* Al5NAs3Sb in Cm, Si substituting for As (site 1 of 3), 1 in 18: r²SCAN lattice constant a 20.43 Å, b 3.847 Å, unit-cell parameter c 5.480 Å, average bond length at the dopant site (4 nearest neighbors) 2.380 Å, relative change in volume per atom -0.108 %
* HfSnSe₂Te₂ in P3m1, Br atom occupying a Te lattice site (next to 3 Hf), substitution level 1/8: r²SCAN+D3(BJ) lattice constant a 3.900 Å, unit-cell parameter c 12.98 Å, average bond length at the dopant site (3 nearest neighbors) 2.822 Å, relative change in volume per atom -1.067 %